Task: estimate the optB88-vdW on rev-vdW-DF2 geometries result for an ordered monolayer of the phosphonic acid C4H11O3P (R-PO(OH)2 → RPO3* + H2, R = butyl) on (100) face of bare copper (4.51 molecules/nm², 2 per cell) (remark: this kind of calculation missed its lab check; such changes were mostly too negative; noisy by about 0.05 eV).
Answer: overlayer-induced change in work function ΔW 0.02 eV

Task: estimate the r²SCAN+rVV10 on rev-vdW-DF2 geometries result for an ordered monolayer of the amine C4H11N (R-NH2 → RNH2*, R = butyl) on clean α-Al$_2$O$_3$(0001) surface (5.11 molecules/nm², 1 per cell) (remark: this kind of calculation missed its lab check; such changes were mostly too negative).
Answer: WF shift vs. uncoated substrate (flat-band vacuum-level step) -3.73 eV